Simulation summary

Calculations on Sc<sub>4</sub>RhCo<sub>3</sub> (P4/mmm) with PBEsol+SOC (remark: doubtful: the average over energy may be far from the value at the Fermi level itself, and can even change the other way) yield a density of states within about 0.2 eV of the Fermi energy of 0.475 states/eV per atom.

Calculations on Ti<sub>5</sub>Pd (P4/mmm) (+0.8% uniaxial strain along [001]) with LAK yield a density of states within about 0.2 eV of the Fermi energy of 1.031 states/eV per atom.

With hybrid DFT (HSE06), we obtain for Mg2Ti4CN (P-3m1) a density of states within about 0.2 eV of the Fermi energy of 0.404 states/eV per atom.

Calculations on chromous sulfide (CrS) (P6<sub>3</sub>/mmc) with LDA+SOC (remark: not the ground state) yield a density of states within about 0.2 eV of the Fermi energy of 0.982 states/eV per atom, a maximum local spin moment of 1.972 μ_B and a largest orbital moment magnitude on any atom of 0.006 μ_B. In the lab, CrS (monoclinic, C2/c) shows an ordered moment of 3.4 μB (for Cr, neutron diffraction).

Calculations on Sc<sub>2</sub>CuC<sub>2</sub> (C2/m) (-1% uniaxial strain along [001]) with DFT (r2SCAN) yield a density of states within about 0.2 eV of the Fermi energy of 0.350 states/eV per atom, a strain energy per atom of 0.427 meV per atom and a stress along the uniaxial loading direction (positive for tension) of -0.912 GPa.

With MVS, we obtain for Ni2Co3 (I4/mmm) (on the lattice of Rh2Co3) a density of states within about 0.2 eV of the Fermi energy of 1.055 states/eV per atom, a spin polarization near the Fermi level of -77.50 % and a maximum local spin moment of 2.017 μ_B.

With r²SCAN+D3(BJ), we obtain for ScTi<sub>2</sub>As (Cmcm) a density of states within about 0.2 eV of the Fermi energy of 0.626 states/eV per atom, a spin polarization near the Fermi level of -8.01 % and a maximum local spin moment of 0.506 μ_B.

Calculations on HfTi<sub>4</sub>W<sub>5</sub> (P4/mmm) with r²SCAN+D3(BJ)+SOC yield a density of states within about 0.2 eV of the Fermi energy of 1.521 states/eV per atom.

Calculations on 9R copper with AM05 yield a density of states within about 0.2 eV of the Fermi energy of 0.297 states/eV per atom and a Fermi-surface average of v<sub>F</sub> of 10.37 10⁵ m/s.

Calculations on Ti3MoCo2Si3 (Amm2) (-1% biaxial strain in the (001) plane) with HSEsol+SOC yield a density of states within about 0.2 eV of the Fermi energy of 0.370 states/eV per atom.

Calculations on FePd6Ni2 (Fmmm) (+1.2% biaxial strain in the (001) plane) with DFT-PBEsol yield a density of states within about 0.2 eV of the Fermi energy of 0.910 states/eV per atom, a spin polarization near the Fermi level of -53.96 %, a maximum local spin moment of 3.157 μ_B, a strain energy per atom of 2.705 meV per atom and a mean biaxial stress (tension positive) of 2.668 GPa.

Calculations on Sc<sub>6</sub>In<sub>2</sub>CN (P4/mmm) with BLYP yield a density of states within about 0.2 eV of the Fermi energy of 0.412 states/eV per atom.

With vdW-DF-cx, we obtain for yttrium monosulphide (YS) (F-43m) a density of states within about 0.2 eV of the Fermi energy of 0.543 states/eV per atom and a Fermi-surface average of v<sub>F</sub> of 5.403 10⁵ m/s.

Calculations on zinc germanium dinitride (ZnGeN<sub>2</sub>) (R-3m) with WC yield a density of states within about 0.2 eV of the Fermi energy of 0.342 states/eV per atom and a Fermi-surface average of v<sub>F</sub> of 3.545 10⁵ m/s.

Calculations on Fe<sub>7</sub>Co<sub>2</sub> (P-3m1) (+1.5% biaxial strain in the (0001) plane, other dimensions held) with DFT-PBEsol yield a density of states within about 0.2 eV of the Fermi energy of 0.576 states/eV per atom, a spin polarization near the Fermi level of 2.69 %, a maximum local spin moment of 2.584 μ_B and a mean biaxial stress (tension positive) of 7.111 GPa.

With DFT (LDA), we obtain for Sc<sub>4</sub>RhAu<sub>2</sub>Ga (R-3m) (at 6 GPa) a density of states within about 0.2 eV of the Fermi energy of 0.655 states/eV per atom.